Computed values

crystal  space group  method  remark  result
ordered SrTa<sub>0.5</sub>Nb<sub>0.5</sub>F<sub>7</sub>  Pm  LDA  -  harmonic mean of the directional hole effective masses 3.912 m₀
ordered SiS<sub>0.5</sub>Te<sub>1.5</sub>  Cm  r²SCAN+D3(BJ)  -  harmonic mean of the directional hole effective masses 1.363 m₀; maximum zone-centre phonon frequency ω<sub>max</sub> of the modelled cell 522.0 cm^-1
Ca<sub>3</sub>GeN<sub>3</sub>  R-3  PBEsol  -  harmonic mean of the directional hole effective masses 1.391 m₀; Hill shear modulus 54.23 GPa; Young's modulus (Voigt–Reuss–Hill average) 132.8 GPa; C11 159.9 GPa; C12 42.09 GPa
AlGa<sub>2</sub>BN<sub>4</sub>  P-42m  SOGGA  -  harmonic mean of the directional hole effective masses 0.615 m₀; Hill shear modulus 139.4 GPa; Young's modulus (Voigt–Reuss–Hill average) 347.7 GPa; C11 358.4 GPa; C12 164.3 GPa
ordered CdBeS<sub>1.5</sub>Se<sub>0.5</sub>  Pmm2  PBEsol  doubtful  harmonic mean of the directional hole effective masses 0.404 m₀
InPO4  C2221  N12  doubtful: it relaxed to a cell whose proportions differ from the given one's by over 8%  harmonic mean of the directional hole effective masses 6.725 m₀; E − E(I41/amd) 4.28 meV per atom
InGeSbI6  P312  PBEsol  -  harmonic mean of the directional hole effective masses 0.230 m₀; Hill shear modulus 5.31 GPa; Young's modulus (Voigt–Reuss–Hill average) 14.30 GPa; C11 26.13 GPa; C12 14.50 GPa
zinc cyanamide (ZnCN<sub>2</sub>)  I-4m2  PBEsol  -  harmonic mean of the directional hole effective masses 0.828 m₀; Hill shear modulus 19.50 GPa; Young's modulus (Voigt–Reuss–Hill average) 54.52 GPa; C11 125.7 GPa; C12 21.04 GPa
FeLiO<sub>3</sub>  R-3  BEEF-vdW  doubtful  harmonic mean of the directional hole effective masses 3.493 m₀
SrInAgSe3  Cmcm  r2SCAN  -  harmonic mean of the directional hole effective masses 0.695 m₀
BiSbOS<sub>2</sub>  Ima2  PBEsol  -  harmonic mean of the directional hole effective masses 0.488 m₀
In<sub>2</sub>SeCl<sub>4</sub>  I4/mmm  LDA  -  harmonic mean of the directional hole effective masses 0.281 m₀
CaPb<sub>4</sub>Te<sub>5</sub>  I4/mmm  PBEsol  -  harmonic mean of the directional hole effective masses 0.145 m₀; Hill shear modulus 25.75 GPa; Young's modulus (Voigt–Reuss–Hill average) 64.63 GPa; C11 78.13 GPa; C12 47.34 GPa
BeGePAs  Cc  PBEsol  -  harmonic mean of the directional hole effective masses 0.218 m₀; Hill shear modulus 59.33 GPa; Young's modulus (Voigt–Reuss–Hill average) 143.5 GPa; Voigt-Reuss-Hill Poisson ratio ν<sub>VRH</sub> 0.209; polycrystalline longitudinal sound velocity 6.170 km/s; transverse acoustic velocity v<sub>T</sub> in polycrystalline form 3.741 km/s
ordered KSe<sub>0.5</sub>S<sub>0.5</sub>  P6<sub>3</sub>mc  optPBE-vdW  -  harmonic mean of the directional hole effective masses 1.017 m₀; Hill shear modulus 10.14 GPa; Young's modulus (Voigt–Reuss–Hill average) 25.43 GPa; maximum zone-centre phonon frequency ω<sub>max</sub> of the modelled cell 329.6 cm^-1; alloy formation enthalpy from the P63/mmc parent compounds KS and KSe 8.845 meV per atom; Voigt-Reuss-Hill Poisson ratio ν<sub>VRH</sub> 0.254
InCd<sub>2</sub>KTe<sub>2</sub>Se<sub>2</sub>  Fmm2  PBEsol  -  harmonic mean of the directional hole effective masses 0.335 m₀; Hill shear modulus 8.58 GPa; Young's modulus (Voigt–Reuss–Hill average) 23.05 GPa; maximum zone-centre phonon frequency ω<sub>max</sub> of the modelled cell 223.0 cm^-1; Voigt-Reuss-Hill Poisson ratio ν<sub>VRH</sub> 0.343; polycrystalline longitudinal sound velocity 2.687 km/s
InAl3BAs5  R3m  HSE06  doubtful: the gap is so narrow that the bands may be inverted  harmonic mean of the directional hole effective masses 0.229 m₀
strontium orthoplumbate (Sr<sub>2</sub>PbO<sub>4</sub>)  Cmce  r2SCAN  doubtful  harmonic mean of the directional hole effective masses 0.741 m₀
Ba<sub>2</sub>CN<sub>2</sub>BrCl  Cm  SG4  doubtful  harmonic mean of the directional hole effective masses 6.243 m₀
InLiMg<sub>2</sub>S<sub>4</sub>  I-42m  TASK  -  harmonic mean of the directional hole effective masses 0.814 m₀
silver metaborate (AgBO<sub>2</sub>)  C2/m  PBEsol  -  harmonic mean of the directional hole effective masses 1.954 m₀
Ca4P2HI  R-3m  r²SCAN+SOC  -  harmonic mean of the directional hole effective masses 1.057 m₀
InAl<sub>2</sub>Y<sub>3</sub>N<sub>6</sub>  C2/m  PBEsol  -  harmonic mean of the directional hole effective masses 0.592 m₀
K2Ag2ZrS4  C222  PBEsol  doubtful  harmonic mean of the directional hole effective masses 1.227 m₀
AgCs<sub>5</sub>I<sub>4</sub>  I4/mmm  PBEsol  -  harmonic mean of the directional hole effective masses 0.845 m₀; Hill shear modulus 4.17 GPa; Young's modulus (Voigt–Reuss–Hill average) 10.90 GPa; C11 14.89 GPa; C12 10.98 GPa
Al<sub>2</sub>ScYO<sub>6</sub>  R-3  PBEsol  -  harmonic mean of the directional hole effective masses 1.230 m₀; Hill shear modulus 88.33 GPa; Young's modulus (Voigt–Reuss–Hill average) 224.4 GPa; C11 341.9 GPa; C12 124.0 GPa; C13 76.82 GPa
ordered KInSi<sub>1.5</sub>Ge<sub>0.5</sub>O<sub>6</sub>  P1  HSE06  doubtful  harmonic mean of the directional hole effective masses 3.054 m₀
Al<sub>2</sub>MgSe<sub>4</sub>  P-42m  PBEsol+D3(BJ)  doubtful  harmonic mean of the directional hole effective masses 0.881 m₀
SnCu<sub>2</sub>BeTe<sub>4</sub>  I-4  rSCAN  doubtful: the gap is so narrow that the bands may be inverted  harmonic mean of the directional hole effective masses 0.162 m₀
Lu<sub>2</sub>Ba<sub>3</sub>Se<sub>6</sub>  I4/mmm  PBEsol  -  harmonic mean of the directional hole effective masses 0.522 m₀; Hill shear modulus 15.71 GPa; Young's modulus (Voigt–Reuss–Hill average) 42.08 GPa; C11 74.16 GPa; C12 39.36 GPa
ordered Cd<sub>0.6</sub>Zn<sub>0.4</sub>S<sub>0.2</sub>Te<sub>0.8</sub>  Imm2  PBEsol  -  harmonic mean of the directional hole effective masses 0.184 m₀; Hill shear modulus 17.85 GPa; Young's modulus (Voigt–Reuss–Hill average) 47.65 GPa; Voigt-Reuss-Hill Poisson ratio ν<sub>VRH</sub> 0.335; polycrystalline longitudinal sound velocity 3.561 km/s
ordered Rb<sub>0.5</sub>K<sub>0.5</sub>AsF<sub>4</sub>  C2  M11-L  doubtful  harmonic mean of the directional hole effective masses 9.166 m₀